DFT results

HSE06 predicts that As1 Be2 P3 Si2 (space group #5) has an E_form of -0.4 eV per atom.

HSE06 predicts that anhydrite II (CaSO₄) has a calculated E_g of 8.2 eV.